First-principles data

Q: What does ωB97M-V/SMD//B3LYP-D4 give for the intermediate in the aqueous cleavage of the Si-Si bond of Si(SiH3)F2-SiH3 (a cluster model of silicon) by HF with HCl (3 further explicit waters, etchant at 1 mol/L, its parts already together, associative path; at this point: adduct)?
A: The Si-Si Wiberg bond order (bond to the leaving group) is 0.93, the intrinsic atomic orbital charge on the central Si is 1.19 e and the intrinsic atomic orbital charge on the leaving Si is 0.33 e.

Task: estimate the ωB97M-V/SMD//B3LYP-D4 result for the first intermediate in the aqueous cleavage of the Si-Si bond of SiH(OSiH3)2-SiH3 (a cluster model of silicon's native oxide) by F⁻ (3 further explicit waters, etchant at 1 mol/L, associative path; at this point: adduct).
Answer: Si-Si Wiberg bond order (bond to the leaving group) 0.90, intrinsic atomic orbital charge on the central Si 1.25 e, intrinsic atomic orbital charge on the leaving Si 0.28 e and Si-F Wiberg bond order (new bond) 0.38

Task: estimate the ωB97M-V/SMD//B3LYP-D4 result for the first transition state in the aqueous cleavage of the Si-Si bond of SiF-Si under the dimer of a nine-atom cage cut from Si(100) and capped with H (a cluster model of silicon) by OH⁻ (3 further explicit waters, etchant at 1 mol/L, associative path; at this point: Si-O forms and H transfer).
Answer: Si-Si Wiberg bond order (bond to the leaving group) 0.96, intrinsic atomic orbital charge on the central Si 0.63 e, intrinsic atomic orbital charge on the leaving Si 0.21 e and Si-O Wiberg bond order (forming bond) 0.05

Task: estimate the ωB97M-V/SMD//B3LYP-D4 result for water-solvated SiH2(OH)-SiF3 (prior to attack on the bond marked by the dash).
Answer: Si-Si Wiberg bond order (bond to the leaving group) 0.88, intrinsic atomic orbital charge on the central Si 0.85 e, intrinsic atomic orbital charge on the leaving Si 1.65 e, HOMO energy -10.710 eV and LUMO energy (may be a diffuse state) 0.582 eV

Task: estimate the ωB97M-V/SMD//B3LYP-D4 result for the second transition state in the aqueous cleavage of the Si-Si bond of Si(SiH3)2(OH)-SiH3 (a cluster model of silicon) by water (3 further explicit waters, in pure water, associative path; at this point: Si-Si breaks and 2 H transfers).
Answer: Si-Si Wiberg bond order (bond to the leaving group) 0.08, intrinsic atomic orbital charge on the central Si 1.05 e and intrinsic atomic orbital charge on the leaving Si -0.26 e

Task: estimate the ωB97M-V/SMD//B3LYP-D4 result for the second transition state in the aqueous cleavage of the Si-Si bond of SiH2-SiH2 in the ring SiH2(SiH2)3 (a cluster model of amorphous silicon) by F⁻ (3 further explicit waters, etchant at 1 mol/L, associative path; at this point: Si-Si breaks).
Answer: Si-Si Wiberg bond order (bond to the leaving group) 0.51, intrinsic atomic orbital charge on the central Si 0.68 e and intrinsic atomic orbital charge on the leaving Si -0.17 e

Task: estimate the ωB97M-V/SMD//B3LYP-D4 result for the second transition state in the aqueous oxidation of the Si-Si bond of SiH2(OH)-SiF3 (a cluster model of silicon) by H2O2 (3 further explicit waters, etchant at 1 mol/L, multistep oxidation; at this point: Si-O forms, Si-Si breaks, O-O breaks and H transfer).
Answer: Si-Si Wiberg bond order (bond to the leaving group) 0.67, intrinsic atomic orbital charge on the central Si 0.75 e, intrinsic atomic orbital charge on the leaving Si 1.74 e and Si-O Wiberg bond order (forming bond) 0.16

Task: estimate the ωB97M-V/SMD//B3LYP-D4 result for the first transition state in the aqueous oxidation of the Si-Si bond of Si(OH)-Si at a corner of a ten-atom cage cut from silicon and capped with H, as on a (111) face (a cluster model of silicon) by peracetic acid (3 further explicit waters, etchant at 1 mol/L, multistep oxidation; at this point: Si-O forms and 2 H transfers).
Answer: Si-Si Wiberg bond order (bond to the leaving group) 0.81, intrinsic atomic orbital charge on the central Si 0.69 e, intrinsic atomic orbital charge on the leaving Si 0.08 e and Si-O Wiberg bond order (forming bond) 0.28

Q: What does ωB97M-V/SMD//B3LYP-D4 give for the second transition state in the aqueous oxidation of the Si-Si bond of SiH2(OH)-SiH2CH3 (a cluster model of carbon-doped silicon) by HO2⁻ (3 further explicit waters, etchant at 1 mol/L, multistep oxidation; at this point: Si-O forms, Si-Si breaks, O-O breaks and H transfer)?
A: The Si-Si Wiberg bond order (bond to the leaving group) is 0.73, the intrinsic atomic orbital charge on the central Si is 0.99 e and the intrinsic atomic orbital charge on the leaving Si is 0.54 e.

Q: What does ωB97M-V/SMD//B3LYP-D4 give for the transition state in the aqueous cleavage of the Si-Si bond of Si(OH)3-SiH3 (a cluster model of silicon) by water (no further explicit waters, etchant at 1 mol/L, direct path with no adduct; at this point: Si-O forms, Si-Si breaks and H transfer)?
A: The Si-Si Wiberg bond order (bond to the leaving group) is 0.28, the intrinsic atomic orbital charge on the central Si is 1.87 e, the intrinsic atomic orbital charge on the leaving Si is -0.20 e and the Si-O Wiberg bond order (forming bond) is 0.48.

Task: estimate the ωB97M-V/SMD//B3LYP-D4 result for the second transition state in the aqueous oxidation of the Si-Si bond of Si(SiH3)2(OH)-SiH3 (a cluster model of silicon) by H2O2 (2 further explicit waters, etchant at 1 mol/L, multistep oxidation; at this point: Si-O forms, Si-Si breaks, O-O breaks and H transfer).
Answer: Si-Si Wiberg bond order (bond to the leaving group) 0.77, intrinsic atomic orbital charge on the central Si 0.79 e and intrinsic atomic orbital charge on the leaving Si 0.33 e

Task: estimate the ωB97M-V/SMD//B3LYP-D4 result for the second transition state in the aqueous cleavage of the Si-Si bond of Si(NH2)3-SiH3 (a cluster model of silicon-rich nitride) by HF (3 further explicit waters, etchant at 1 mol/L, associative path; at this point: 2 H transfers).
Answer: Si-Si Wiberg bond order (bond to the leaving group) 0.88, intrinsic atomic orbital charge on the central Si 1.39 e and intrinsic atomic orbital charge on the leaving Si 0.27 e

Task: estimate the ωB97M-V/SMD//B3LYP-D4 result for the intermediate in the aqueous cleavage of the Si-Si bond of Si(SiH3)(OH)2-SiH3 (a cluster model of silicon) by HF2⁻ with NH4⁺ (3 further explicit waters, etchant at 1 mol/L, its parts already together, associative path; at this point: adduct).
Answer: Si-Si Wiberg bond order (bond to the leaving group) 0.92, intrinsic atomic orbital charge on the central Si 1.11 e, intrinsic atomic orbital charge on the leaving Si 0.30 e and Si-F Wiberg bond order (new bond) 0.32

Q: What does ωB97M-V/SMD//B3LYP-D4 give for the first transition state in the aqueous cleavage of the Si-Si bond of Si(SiH3)(CH3)(OH)-SiH3 (a cluster model of silicon with carbon) by HF (3 further explicit waters, etchant at 1 mol/L, associative path; at this point: Si-F forms and 2 H transfers)?
A: The Si-Si Wiberg bond order (bond to the leaving group) is 0.91, the intrinsic atomic orbital charge on the central Si is 1.03 e, the intrinsic atomic orbital charge on the leaving Si is 0.31 e and the Si-F Wiberg bond order (forming bond) is 0.24.

Q: What does ωB97M-V/SMD//B3LYP-D4 give for the intermediate in the aqueous cleavage of the Si-Si bond of Si(SiH3)(NH2)(OH)-SiH3 (a cluster model of silicon with nitrogen) by water (3 further explicit waters, in pure water, associative path; at this point: adduct)?
A: The Si-Si Wiberg bond order (bond to the leaving group) is 0.93, the intrinsic atomic orbital charge on the central Si is 1.03 e and the intrinsic atomic orbital charge on the leaving Si is 0.32 e.

Q: What does ωB97M-V/SMD//B3LYP-D4 give for the first transition state in the aqueous cleavage of the Si-Si bond of Si(SiH3)F2-SiH3 (a cluster model of silicon) by HF with H3O⁺ (3 further explicit waters, etchant at 1 mol/L, its parts already together, associative path; at this point: Si-F forms and H transfer)?
A: The Si-Si Wiberg bond order (bond to the leaving group) is 0.94, the intrinsic atomic orbital charge on the central Si is 1.15 e, the intrinsic atomic orbital charge on the leaving Si is 0.36 e and the Si-F Wiberg bond order (forming bond) is 0.17.

Task: estimate the ωB97M-V/SMD//B3LYP-D4 result for the intermediate in the aqueous oxidation of the Si-Si bond of SiH(OSiH3)(SiH3)-SiH3 (a cluster model of silicon's native oxide) by H2O2 (3 further explicit waters, etchant at 1 mol/L, multistep oxidation; at this point: adduct).
Answer: Si-Si Wiberg bond order (bond to the leaving group) 0.92, intrinsic atomic orbital charge on the central Si 0.71 e and intrinsic atomic orbital charge on the leaving Si 0.33 e

Q: What does ωB97M-V/SMD//B3LYP-D4 give for the first transition state in the aqueous cleavage of the Si-Si bond of SiH2(OH)-SiF3 (a cluster model of silicon) by water (3 further explicit waters, in pure water, associative path; at this point: Si-O forms) (remark: the vibrations don't confirm a saddle)?
A: The Si-Si Wiberg bond order (bond to the leaving group) is 0.87, the intrinsic atomic orbital charge on the central Si is 0.85 e, the intrinsic atomic orbital charge on the leaving Si is 1.63 e and the Si-O Wiberg bond order (forming bond) is 0.07.

Task: estimate the ωB97M-V/SMD//B3LYP-D4 result for the second transition state in the aqueous cleavage of the Si-Si bond of SiHF2-SiH3 (a cluster model of silicon) by water (3 further explicit waters, in pure water, associative path; at this point: Si-Si breaks and 3 H transfers).
Answer: Si-Si Wiberg bond order (bond to the leaving group) 0.26, intrinsic atomic orbital charge on the central Si 1.70 e and intrinsic atomic orbital charge on the leaving Si -0.23 e

Task: estimate the ωB97M-V/SMD//B3LYP-D4 result for the second intermediate in the aqueous cleavage of the Si-Si bond of SiH(GeH3)(SiH3)-SiH3 (a cluster model of SiGe) by OH⁻ (3 further explicit waters, etchant at 1 mol/L, associative path; at this point: with the bond broken and a new group on the center).
Answer: Si-Si Wiberg bond order (bond to the leaving group) 0.03, intrinsic atomic orbital charge on the central Si 0.69 e, intrinsic atomic orbital charge on the leaving Si -0.22 e and Si-O Wiberg bond order (new bond) 0.74

Task: estimate the ωB97M-V/SMD//B3LYP-D4 result for the first transition state in the aqueous oxidation of the Si-Si bond of SiH(GeH3)(SiH3)-SiH3 (a cluster model of SiGe) by HO2⁻ (3 further explicit waters, etchant at 1 mol/L, multistep oxidation; at this point: Si-O forms) (remark: the vibrations don't confirm a saddle).
Answer: Si-Si Wiberg bond order (bond to the leaving group) 0.99, intrinsic atomic orbital charge on the central Si 0.05 e and intrinsic atomic orbital charge on the leaving Si 0.44 e

Task: estimate the ωB97M-V/SMD//B3LYP-D4 result for the second transition state in the aqueous cleavage of the Si-Si bond of Si(OH)3-SiH3 (a cluster model of silicon) by HF2⁻ (1 further explicit water, etchant at 1 mol/L, associative path; at this point: Si-Si breaks and 3 H transfers).
Answer: Si-Si Wiberg bond order (bond to the leaving group) 0.18, intrinsic atomic orbital charge on the central Si 1.94 e and intrinsic atomic orbital charge on the leaving Si -0.29 e

Q: What does ωB97M-V/SMD//B3LYP-D4 give for the first transition state in the aqueous cleavage of the Si-Si bond of Si(GeH3)2(OH)-SiH3 (a cluster model of SiGe) by F⁻ (3 further explicit waters, etchant at 1 mol/L, associative path; at this point: Si-F forms)?
A: The Si-Si Wiberg bond order (bond to the leaving group) is 0.93, the intrinsic atomic orbital charge on the central Si is 0.76 e, the intrinsic atomic orbital charge on the leaving Si is 0.34 e and the Si-F Wiberg bond order (forming bond) is 0.22.

Q: What does ωB97M-V/SMD//B3LYP-D4 give for the first transition state in the aqueous cleavage of the Si-Si bond of Si(OH)3-SiH3 (a cluster model of silicon) by HF2⁻ (1 further explicit water, etchant at 1 mol/L, associative path; at this point: Si-F forms)?
A: The Si-Si Wiberg bond order (bond to the leaving group) is 0.89, the intrinsic atomic orbital charge on the central Si is 1.54 e, the intrinsic atomic orbital charge on the leaving Si is 0.30 e and the Si-F Wiberg bond order (forming bond) is 0.19.

Task: estimate the ωB97M-V/SMD//B3LYP-D4 result for the first transition state in the aqueous oxidation of the Si-Si bond of Si(OH)-Si under the dimer of a nine-atom cage cut from Si(100) and capped with H (a cluster model of silicon) by HO2⁻ (3 further explicit waters, etchant at 1 mol/L, multistep oxidation; at this point: Si-O forms).
Answer: Si-Si Wiberg bond order (bond to the leaving group) 0.92, intrinsic atomic orbital charge on the central Si 0.67 e, intrinsic atomic orbital charge on the leaving Si 0.17 e and Si-O Wiberg bond order (forming bond) 0.18

Task: estimate the ωB97M-V/SMD//B3LYP-D4 result for the intermediate in the aqueous cleavage of the Si-Si bond of SiF-Si under the dimer of a nine-atom cage cut from Si(100) and capped with H (a cluster model of silicon) by HF (3 further explicit waters, etchant at 1 mol/L, associative path; at this point: adduct).
Answer: Si-Si Wiberg bond order (bond to the leaving group) 0.82, intrinsic atomic orbital charge on the central Si 0.79 e and intrinsic atomic orbital charge on the leaving Si 0.08 e

Task: estimate the ωB97M-V/SMD//B3LYP-D4 result for the second intermediate in the aqueous cleavage of the Si-Si bond of Si(SiH3)2(OH)-SiH3 (a cluster model of silicon) by HF (1 further explicit water, etchant at 1 mol/L, associative path; at this point: with the bond broken and a new group on the center).
Answer: Si-Si Wiberg bond order (bond to the leaving group) 0.03, intrinsic atomic orbital charge on the central Si 1.08 e, intrinsic atomic orbital charge on the leaving Si -0.24 e and Si-F Wiberg bond order (new bond) 0.59

Q: What does ωB97M-V/SMD//B3LYP-D4 give for the intermediate in the aqueous oxidation of the Si-Si bond of Si(SiH3)2(OH)-SiH3 (a cluster model of silicon) by peracetic acid with HF (3 further explicit waters, etchant at 1 mol/L, its parts already together, multistep oxidation; at this point: adduct)?
A: The Si-Si Wiberg bond order (bond to the leaving group) is 0.89, the intrinsic atomic orbital charge on the central Si is 0.71 e and the intrinsic atomic orbital charge on the leaving Si is 0.32 e.

Q: What does ωB97M-V/SMD//B3LYP-D4 give for the intermediate in the aqueous oxidation of the Si-Si bond of Si(OSiH3)2(SiH3)-SiH3 (a cluster model of silicon under its native oxide) by HO2⁻ (3 further explicit waters, etchant at 1 mol/L, multistep oxidation; at this point: adduct)?
A: The Si-Si Wiberg bond order (bond to the leaving group) is 0.89, the intrinsic atomic orbital charge on the central Si is 1.10 e and the intrinsic atomic orbital charge on the leaving Si is 0.30 e.

Q: What does ωB97M-V/SMD//B3LYP-D4 give for the third transition state in the aqueous oxidation of the Si-Si bond of Si(OH)3-SiH3 (a cluster model of silicon) by H2O2 (2 further explicit waters, etchant at 1 mol/L, multistep oxidation; at this point: Si-O forms, Si-Si breaks, O-O breaks and H transfer)?
A: The Si-Si Wiberg bond order (bond to the leaving group) is 0.64, the intrinsic atomic orbital charge on the central Si is 1.63 e and the intrinsic atomic orbital charge on the leaving Si is 0.30 e.

Q: What does ωB97M-V/SMD//B3LYP-D4 give for the first transition state in the aqueous cleavage of the Si-Si bond of Si(SiH3)F2-SiH3 (a cluster model of silicon) by NH3 (3 further explicit waters, etchant at 1 mol/L, associative path; at this point: Si-N forms and Si-O forms)?
A: The Si-Si Wiberg bond order (bond to the leaving group) is 0.90, the intrinsic atomic orbital charge on the central Si is 1.15 e and the intrinsic atomic orbital charge on the leaving Si is 0.29 e.

Task: estimate the ωB97M-V/SMD//B3LYP-D4 result for the first transition state in the aqueous oxidation of the Si-Si bond of Si(OH)2-Si on an edge of a ten-atom cage cut from silicon and capped with H, as on a (100) face (a cluster model of silicon) by H2O2 (3 further explicit waters, etchant at 1 mol/L, multistep oxidation; at this point: Si-O forms and H transfer).
Answer: Si-Si Wiberg bond order (bond to the leaving group) 0.86, intrinsic atomic orbital charge on the central Si 1.19 e, intrinsic atomic orbital charge on the leaving Si -0.06 e and Si-O Wiberg bond order (forming bond) 0.33